DFT results

When the splitting of surface-bound SiCl₂N(C(CH₃)(NCH₃))(CH₃) into surface-bound SiClN(C(CH₃)(NCH₃))(CH₃) and one chlorine adatom on the NiSi(111) face terminated by both nickel and silicon is calculated with harmonic transition-state theory on rev-vdW-DF2 (remark: this method missed its lab check on barriers), the base-10 logarithm of the forward reaction rate constant in s⁻¹ at 200 °C is 8.6, the base-10 logarithm of the forward reaction rate constant in s⁻¹ at 300 °C is 9.7, the base-10 logarithm of the forward reaction rate constant in s⁻¹ at 400 °C is 10.4 and the log10 of the backward rate constant in site⁻¹ s⁻¹ at 300 °C and unit coverages is 7.0. We ran harmonic transition-state theory on optB88-vdW//rev-vdW-DF2 on the reaction CH3* → CH2* + H* on Ni-terminated δ-Ni2Si(100) (axes b < a < c) (remark: the same calculation in rev-vdW-DF2 missed its lab check on barriers; the saddle has no imaginary mode on a rigid slab) and found that its base-10 logarithm of the forward reaction rate constant in s⁻¹ at 200 °C is 6.4, its base-10 logarithm of the forward reaction rate constant in s⁻¹ at 300 °C is 7.6, its base-10 logarithm of the forward reaction rate constant in s⁻¹ at 400 °C is 8.5 and its log10 of the backward rate constant in site⁻¹ s⁻¹ at 300 °C and unit coverages is 10.9. We ran harmonic transition-state theory on rev-vdW-DF2 on the reaction CO* → C* + O* on Al/Ni-terminated NiAl(110) (remark: this method missed its lab check on barriers) and found that its base-10 logarithm of the forward reaction rate constant in s⁻¹ at 200 °C is -4.3, its base-10 logarithm of the forward reaction rate constant in s⁻¹ at 300 °C is -1.5, its base-10 logarithm of the forward reaction rate constant in s⁻¹ at 400 °C is 0.4, its log10 of the backward rate constant in site⁻¹ s⁻¹ at 300 °C and unit coverages is -2.6 and its log10 of the reaction probability per gas-surface collision at 300 °C is -6.4. When CH₃NC(CH₃)O* dissociation to CH₃C(O)NCH₂* + H* at the (111) surface of rhodium is calculated with harmonic transition-state theory on r2SCAN+rVV10//rev-vdW-DF2 (remark: the same calculation in rev-vdW-DF2 missed its lab check on barriers; the slab's lower magnetic state isn't used), the base-10 logarithm of the forward reaction rate constant in s⁻¹ at 200 °C is 7.4, the base-10 logarithm of the forward reaction rate constant in s⁻¹ at 300 °C is 8.3, the base-10 logarithm of the forward reaction rate constant in s⁻¹ at 400 °C is 8.9 and the log10 of the backward rate constant in site⁻¹ s⁻¹ at 300 °C and unit coverages is 5.7. When the reaction SiH3OC(CH3)(CHC(CH3)(O))* → acac* + SiH3* on Si-terminated PtSi(011) (axes b < a < c) (acac: acetylacetonate) is calculated with harmonic transition-state theory on optB88-vdW//rev-vdW-DF2 (remark: the same calculation in rev-vdW-DF2 missed its lab check on barriers; a lower, chelated state may have been missed; the saddle is mainly another motion than the bond's breaking), the base-10 logarithm of the forward reaction rate constant in s⁻¹ at 200 °C is 1.0, the base-10 logarithm of the forward reaction rate constant in s⁻¹ at 300 °C is 3.1 and the base-10 logarithm of the forward reaction rate constant in s⁻¹ at 400 °C is 4.6. When the elementary step TiI₂* + H* → TiI* + HI* on TiSi(210) with Si termination (b < c < a setting) is calculated with harmonic transition-state theory on rev-vdW-DF2 (remark: this method missed its lab check on barriers; no saddle, and the path may rise further), the log10 of the forward rate constant in site⁻¹ s⁻¹ at 200 °C and unit coverages is -10.4, the log10 of the forward rate constant in site⁻¹ s⁻¹ at 300 °C and unit coverages is -6.1, the log10 of the forward rate constant in site⁻¹ s⁻¹ at 400 °C and unit coverages is -3.1 and the log10 of the backward rate constant in site⁻¹ s⁻¹ at 300 °C and unit coverages is 11.6. When the reaction H2* + Cl* → HCl* + H* on Si-terminated hexagonal MoSi2(10-11) is calculated with harmonic transition-state theory on RPBE//rev-vdW-DF2 (remark: the surface itself rearranges), the log10 of the forward rate constant in site⁻¹ s⁻¹ at 200 °C and unit coverages is -4.0, the log10 of the forward rate constant in site⁻¹ s⁻¹ at 300 °C and unit coverages is -1.7, the log10 of the forward rate constant in site⁻¹ s⁻¹ at 400 °C and unit coverages is -0.1 and the log10 of the backward rate constant in site⁻¹ s⁻¹ at 300 °C and unit coverages is 4.7. We ran harmonic transition-state theory on rev-vdW-DF2 on CH₃CHCH* dissociation to CH₃CCH* + H* at the (111) surface of molybdenum (remark: this method missed its lab check on barriers) and found that its base-10 logarithm of the forward reaction rate constant in s⁻¹ at 200 °C is 10.8, its base-10 logarithm of the forward reaction rate constant in s⁻¹ at 300 °C is 11.2, its base-10 logarithm of the forward reaction rate constant in s⁻¹ at 400 °C is 11.6 and its log10 of the backward rate constant in site⁻¹ s⁻¹ at 300 °C and unit coverages is 4.2. We ran harmonic transition-state theory on optB88-vdW//rev-vdW-DF2 on Ti–ligand bond scission in Ti(CH₃CH(CH₂)CH₃)I3* giving TiI₃* + CH₃CH(CH₂)CH₃* over Al-terminated Al₃Ti(110) (remark: the same calculation in rev-vdW-DF2 missed its lab check on barriers; the program warned about an electronic state) and found that its base-10 logarithm of the forward reaction rate constant in s⁻¹ at 200 °C is 8.6, its base-10 logarithm of the forward reaction rate constant in s⁻¹ at 300 °C is 9.4, its base-10 logarithm of the forward reaction rate constant in s⁻¹ at 400 °C is 9.9 and its log10 of the backward rate constant in site⁻¹ s⁻¹ at 300 °C and unit coverages is 7.5. We ran harmonic transition-state theory on rev-vdW-DF2 on H loss from adsorbed CH₃C(C)CH₃ to give CH₃C(C)CH₂* and H* on β-Mo₂N(001) with Mo/N termination (remark: this method missed its lab check on barriers) and found that its base-10 logarithm of the forward reaction rate constant in s⁻¹ at 200 °C is 6.3, its base-10 logarithm of the forward reaction rate constant in s⁻¹ at 300 °C is 7.4, its base-10 logarithm of the forward reaction rate constant in s⁻¹ at 400 °C is 8.2 and its log10 of the backward rate constant in site⁻¹ s⁻¹ at 300 °C and unit coverages is 5.4. We ran harmonic transition-state theory on r2SCAN+rVV10//rev-vdW-DF2 on the reaction Al(N(CH3)2)(CH3)* → Al(N(CH3)2)* + CH3* on Al-terminated Al3Ta(110) (remark: the same calculation in rev-vdW-DF2 missed its lab check on barriers) and found that its base-10 logarithm of the forward reaction rate constant in s⁻¹ at 200 °C is -0.1, its base-10 logarithm of the forward reaction rate constant in s⁻¹ at 300 °C is 2.0, its base-10 logarithm of the forward reaction rate constant in s⁻¹ at 400 °C is 3.5 and its log10 of the backward rate constant in site⁻¹ s⁻¹ at 300 °C and unit coverages is 10.8. When the elementary step C₂H₅* + * → CH₃* + CH₂* on Ru(0001) is calculated with harmonic transition-state theory on optB88-vdW//rev-vdW-DF2 (remark: the same calculation in rev-vdW-DF2 missed its lab check on barriers), the base-10 logarithm of the forward reaction rate constant in s⁻¹ at 200 °C is 3.8, the base-10 logarithm of the forward reaction rate constant in s⁻¹ at 300 °C is 5.5, the base-10 logarithm of the forward reaction rate constant in s⁻¹ at 400 °C is 6.7 and the log10 of the backward rate constant in site⁻¹ s⁻¹ at 300 °C and unit coverages is 2.2. We ran harmonic transition-state theory on optB88-vdW//rev-vdW-DF2 on the reaction Ti(N(CH3)2)2(HCl)(NH2)* → Ti(N(CH3)2)2(NH2)* + HCl* on N/Ti-terminated TiN(100) (remark: the same calculation in rev-vdW-DF2 missed its lab check on barriers; only an estimate, as no saddle converged; a reactant or product has no intact minimum; further bonds break past the saddle) and found that its base-10 logarithm of the forward reaction rate constant in s⁻¹ at 200 °C is 11.2, its base-10 logarithm of the forward reaction rate constant in s⁻¹ at 300 °C is 11.7 and its base-10 logarithm of the forward reaction rate constant in s⁻¹ at 400 °C is 12.0. We ran harmonic transition-state theory on r2SCAN+rVV10//rev-vdW-DF2 on the C₂H₄* + O* → CH₂CH* + OH* step on the (110) surface of W (remark: the same calculation in rev-vdW-DF2 missed its lab check on barriers) and found that its log10 of the forward rate constant in site⁻¹ s⁻¹ at 200 °C and unit coverages is -2.2, its log10 of the forward rate constant in site⁻¹ s⁻¹ at 300 °C and unit coverages is 0.5, its log10 of the forward rate constant in site⁻¹ s⁻¹ at 400 °C and unit coverages is 2.4 and its log10 of the backward rate constant in site⁻¹ s⁻¹ at 300 °C and unit coverages is 6.0. We ran harmonic transition-state theory on optB88-vdW//rev-vdW-DF2 on the reaction Ir(Cp)* → Ir(cyclo[CCHCHCHCH])* + H* on Ir(111) (remark: the same calculation in rev-vdW-DF2 missed its lab check on barriers) and found that its base-10 logarithm of the forward reaction rate constant in s⁻¹ at 200 °C is -2.6, its base-10 logarithm of the forward reaction rate constant in s⁻¹ at 300 °C is 0.0, its base-10 logarithm of the forward reaction rate constant in s⁻¹ at 400 °C is 1.8 and its log10 of the backward rate constant in site⁻¹ s⁻¹ at 300 °C and unit coverages is 6.8. We ran harmonic transition-state theory on optB88-vdW//rev-vdW-DF2 on the elementary step SiClI₂* + * → SiI₂* + Cl* on TaSi₂(101̄2) with Si termination (remark: the same calculation in rev-vdW-DF2 missed its lab check on barriers) and found that its base-10 logarithm of the forward reaction rate constant in s⁻¹ at 200 °C is 8.8, its base-10 logarithm of the forward reaction rate constant in s⁻¹ at 300 °C is 9.5, its base-10 logarithm of the forward reaction rate constant in s⁻¹ at 400 °C is 10.0 and its log10 of the backward rate constant in site⁻¹ s⁻¹ at 300 °C and unit coverages is 8.6.